Simulation summary

DFT-LDA gives Sc3SeS2 (No. 71) an atomic volume of 17 Å³ per atom.
M06-HF predicts that KCsMg2As2 (No. 99) has a theoretical direct gap E_g,dir of 5.528 eV.
rVV10 gives Pd3TeS3Se2 (No. 156) a ΔH_f of -0.3 eV atom⁻¹.
GGA-PBEsol gives Sc3N2 (C2/m) an atomic volume of 14 Å³ per atom.
GGA-PBEsol predicts that HfPd2Cu (No. 123) has a ΔH_f of -0.5 eV atom⁻¹.
DFT-LDA gives Pt3Rh (Cmmm) an average DOS within approximately ±0.2 eV of the Fermi level of 1.764 states/eV per atom and a mean carrier speed at the Fermi energy of 3.482 10⁵ m/s.
PET-OMat-S (machine-learned potential) predicts that HfTiSi (No. 129) has a VRH shear modulus G of 56.86 GPa, a Hill-averaged Young's modulus of 149.3 GPa, an elastic stiffness constant C11 of 164.9 GPa, an elastic stiffness constant C12 of 127.8 GPa, an elastic stiffness constant C13 of 90.06 GPa and an elastic stiffness constant C33 of 260.0 GPa.
GGA-PBEsol gives NdInOSe2 (P4/nmm) an atomic volume of 21 Å³ per atom.
PET-MAD-S 1.6 (machine-learned potential) gives In4GaP4As (Imm2) a θ_D from elastic constants of 294.9 K.
PET-MAD-S 1.6 (machine-learned potential) predicts that NiAs-type scandium monotelluride (uniaxial strain ε = +1% along [1-100]) has an atomic volume of 26 Å³ per atom.
GGA-PBEsol gives K2AlTlTe4 (No. 121) a ΔH_f of -0.6 eV atom⁻¹.
GGA-PBEsol predicts that InSb2Te (No. 2) has a ΔH_f of -0.1 eV atom⁻¹.
rev-vdW-DF2 gives W2Al2S7O (No. 44) (remark: doubtful: it includes the strain energy of another functional's geometry) an energy relative to the composition-weighted average of WAlO4 and WAlS4 in their Cmmm forms of 36.85 meV atom⁻¹.
PET-OMat-S (machine-learned potential) gives TiAlH6 (R-3) (remark: doubtful: it relaxed to a cell whose proportions differ from the given one's by over 8%) a bulk modulus B of 34 GPa.
GGA-PBEsol predicts that Ir2CoNi (C2/m) (+1.5% uniaxial strain along [100]) has an average DOS within approximately ±0.2 eV of the Fermi level of 1.365 states/eV per atom, a mean carrier speed at the Fermi energy of 3.258 10⁵ m/s, a spin polarization ratio near the Fermi energy of -11.59 %, a largest atomic spin magnetic moment of 1.565 μ_B, an energy difference ΔE with respect to the unstrained lattice of 3.778 meV atom⁻¹ and a uniaxial stress (+ tensile, − compressive) of 6.348 GPa.
GGA-PBEsol gives ScAl2N3 (No. 44) an average electron effective mass of 0.49 m₀.
GAM gives Ba2LaNbO6 (No. 148) ((0001) plane strained biaxially by +1.6%) a one-third of the trace of the high-frequency dielectric tensor of 4.820, an isotropically averaged refractive index n(λ → ∞) of 2.195 and a birefringence (n_e − n_o) of -0.028.
GGA-PBEsol predicts that HfSn2 (No. 63) has an average DOS within approximately ±0.2 eV of the Fermi level of 0.370 states/eV per atom.
DFT-LDA predicts that AuCu4Ag (No. 216) has a ΔH_f of 0.0 eV atom⁻¹.
SevenNet-0 (machine-learned potential) predicts that Ba3Lu4O9 (No. 155) has an elastic stiffness constant C44 of 41.71 GPa, a Hill-averaged Poisson ratio of 0.284, an aggregate compressional wave velocity V_P of 4.773 km s⁻¹, an aggregate shear-wave velocity V_S of 2.621 km s⁻¹ and a θ_D from elastic constants of 342.4 K.
PET-MAD-S 1.6 (machine-learned potential) gives In3Ga2As5 (No. 44) a ΔH_f of -0.4 eV atom⁻¹.
HSE gives Al2AsSb (P-4m2) an average electron effective mass of 0.18 m₀.
rVV10 gives Rb2KTlI4 (P2/m) (+1.2% uniaxial strain along [100]) a theoretical direct gap E_g,dir of 3.226 eV.
MACE-MPA-0 (machine-learned potential) predicts that Ba4BiAsO8 (No. 65) has a min. optical phonon freq. at Γ (imag. as negative) of -51.46 cm^-1.